1. Ba1 Co1 Mn6 O12 (R3̄): PBE+U net magnetic moment 1.2 μB/atom
2. V3CrO8 (Cmmm), +1.5% biaxial strain in the (001) plane, other dimensions held: PBEsol net magnetic moment 0.4 μB/atom
3. C1 F2 Gd2 (P3̄m1): WC net magnetic moment 2.8 μB/atom
4. Mn1 S2 Zn1 (Cm), +2% biaxial strain in the (010) plane, other dimensions held: r2SCAN net magnetic moment 0.0 μB/atom
5. S2 Te2 V1 W1 (P6̄m2): r2SCAN+rVV10 net magnetic moment 0.2 μB/atom
6. Cu2 Ni1 Se3 (P6̄m2): PBE net magnetic moment 0.1 μB/atom
7. B8 Cr1 Ni1 (C2/m): LDA net magnetic moment 0.0 μB/atom
8. Mg1 Ni2 O3 (Immm): r2SCAN net magnetic moment 0.0 μB/atom
9. Mn1 Se1 (Fm3̄m), on the lattice of MnS: PBE net magnetic moment 2.1 μB/atom
10. Co3 Ga1 Mn3 Pb1 (P4mm), on the lattice of Mn3Co3GaGe: LDA net magnetic moment 1.3 μB/atom
11. beta-ErH2 (Fm-3m): PBEsol (remark: doubtful: the run may have ended in a false, metastable or unconverged electronic or spin state) net magnetic moment 0.8 μB/atom
12. Fe2 Ni4 Pd1 Pt1 (Amm2), -0.5% uniaxial strain along [001]: PBEsol net magnetic moment 1.2 μB/atom
13. R-phase BiFeO₃: revPBE (remark: not the ground state) net magnetic moment 1.0 μB/atom; vs experiment: BiFeO3 (perovskite): saturation moment per atom = 0.01 μB (in a saturating field, 5 K, weak ferromagnetism of canted antiferromagnet, epitaxial film, SQUID magnetometry)
14. Mn2FeCo (P4/mmm), +2% uniaxial strain along [001]: SCAN net magnetic moment 1.8 μB/atom
15. Al2 Ga1 Ge1 Mn2 (P4mm), -1.6% biaxial strain in the (001) plane: LDA net magnetic moment 0.7 μB/atom
16. Al1 Cu2 Mo1 (F4̄3m), on the lattice of NiCu2Al: PBE (remark: doubtful) net magnetic moment 0.2 μB/atom
17. Co1 Mg6 Mn1 O8 (P4/mmm): PBE+U net magnetic moment 0.1 μB/atom
18. C1 Cr1 Nb1 Si1 (R3m), -0.8% biaxial strain in the (0001) plane: vdW-DF-cx net magnetic moment 0.1 μB/atom
19. Re1 Se3 Ta1 Te1 (P3m1): PBE net magnetic moment 0.0 μB/atom
20. Mn2 O3 Zn1 (Immm): PBE+U net magnetic moment 0.0 μB/atom
21. Co1 La1 O3 (Imma): PBE net magnetic moment 0.3 μB/atom; vs experiment: Co1 La1 O3 (phase not stated): saturation moment per atom = 0.14 μB (film, 10 K, epitaxially strained on LSAT(111))
22. Sn1 Te4 V1 (P2/m): HSEsol (remark: not the ground state) net magnetic moment 0.2 μB/atom
23. Ba2 Nb1 O6 V1 (P4/mmm): LDA net magnetic moment 0.0 μB/atom
24. Au3 Cd1 Ni1 Se4 (P4̄3m): r2SCAN+rVV10 net magnetic moment 0.1 μB/atom